| Compound | Space group | System | Theory | Remark | Surface energy [J/m2] | expt. |
|---|---|---|---|---|---|---|
| rock-salt TaC(001) surface | Fm-3m | thickness t = 4.4 Å | MS2 | doubtful: it includes the strain energy of another functional's geometry | 2.0 | TaC (phase not stated): mean surface energy = 1.29 J/m² (1373 K) |